## BaSrHf2O6 [Imm2]
r2SCAN results
formation energy: -3.6 eV per atom

## Cs2SnI4 [I4/mmm]
r2SCAN+rVV10 results
formation energy: -1.2 eV per atom

## NaPd2AlO6 [R3]
r2SCAN+rVV10 results
formation energy: -1.4 eV per atom

## NaMnO2 [P2_1/c]
r2SCAN results
formation energy: -2.0 eV per atom

## ordered Cs0.5Li0.5Ge [Fd-3m]
r2SCAN results
formation energy: -0.3 eV per atom

## MnNi2GaH [P4/mmm]
r2SCAN results
formation energy: -0.2 eV per atom

## Pb4SnSe5 [R-3m]
r2SCAN+rVV10 results
formation energy: -0.6 eV per atom

## SrAgSeF [P4/nmm]
r2SCAN+rVV10 results
formation energy: -2.3 eV per atom